Crystal; Case; Method; Remark; Result
amorphous 1:1:4 indium-gallium-zinc oxide; Zn atom (bonded to 4 O at 1.98 to 2.05 Å), pristine, quenched model 4; DFT-r2SCAN; "such values missed their lab check; a learned potential made the glass"; "⁶⁷Zn quadrupolar coupling constant C_Q 19.2 MHz; asymmetry parameter η of the electric field gradient tensor 0.53"
InGaZnO4 (amorphous, quench rate = 3 K/ps); "Zn atom (bonded to 4 O; 2.87 Å from the defect) at an O vacancy holding two H (charge 0; as two H on metals; the missing O was bonded to 2 In and 1 Zn; nearest metals In at 2.0 Å, In at 2.1 Å, Zn at 2.2 Å, Ga at 2.9 Å and Zn at 3.3 Å)"; DFT-r2SCAN; "such values missed their lab check; a learned potential made the glass; the sign means little, as η is near 1"; "⁶⁷Zn quadrupolar coupling constant C_Q 29.1 MHz; asymmetry parameter η of the electric field gradient tensor 0.94"
amorphous Ga-Zn oxide (Ga:Zn = 1:5); Zn atom (bonded to 4 O at 1.94 to 2.04 Å), defect-free, quenched sample 1; r²SCAN with semicore states; "such values missed their lab check; a learned potential made the glass"; ⁶⁷Zn quadrupolar coupling constant C_Q 13.5 MHz
amorphous 3:1:2 indium-gallium-zinc oxide; "Zn atom (bonded to 4 O; 3.94 Å from the defect) at an O vacancy (charge 0; the missing O was bonded to 2 In and 2 Zn; nearest metals Zn at 1.7 Å, In at 2.0 Å, Zn at 2.3 Å, In at 2.5 Å and In at 3.2 Å)"; LAK on r²SCAN geometries; "such values missed their lab check; a learned potential made the glass; it may ionize in a larger cell"; ⁶⁷Zn quadrupolar coupling constant C_Q 20.0 MHz
amorphous indium zinc oxide with an atomic In:Zn ratio of 1:1; Zn atom (bonded to 4 O at 1.98 to 2.04 Å), pristine, quenched model 3; HSE06 on r²SCAN geometries; "such values missed their lab check; a learned potential made the glass; the sign means little, as η is near 1"; ⁶⁷Zn quadrupolar coupling constant C_Q -18.3 MHz
amorphous In-Ga-Zn oxide (In:Ga:Zn = 1:1:2); Zn atom (bonded to 4 O at 1.96 to 2.11 Å), defect-free, quenched sample 6; LAK on r²SCAN geometries; "such values missed their lab check; a learned potential made the glass"; ⁶⁷Zn quadrupolar coupling constant C_Q 26.6 MHz
amorphous 2:1:2 indium-gallium-zinc oxide; "Zn atom (bonded to 5 O; to 4 O without the defect; 3.00 Å from the defect) at interstitial H (charge -1; as a hydroxyl; nearest metals Zn at 2.6 Å, In at 2.7 Å, In at 2.7 Å, In at 2.8 Å and Zn at 3.0 Å)"; LAK on r²SCAN geometries; "such values missed their lab check; a learned potential made the glass; metals trap two of the electrons, and in HSE06 such forms are almost never as stable as charge +1; includes a lasting rearrangement of the glass"; ⁶⁷Zn quadrupolar coupling constant C_Q 29.0 MHz
amorphous 5:1:6 indium-gallium-zinc oxide; "Zn atom (bonded to 5 O; to 4 O without the defect; 3.63 Å from the defect) at an O vacancy (charge 0; the missing O was bonded to 1 In and 3 Zn; nearest metals In at 1.5 Å, Zn at 1.5 Å, Zn at 2.4 Å, Zn at 2.9 Å and In at 3.5 Å)"; HSE06 on r²SCAN geometries; "such values missed their lab check; a learned potential made the glass; it may ionize in a larger cell"; ⁶⁷Zn quadrupolar coupling constant C_Q 15.6 MHz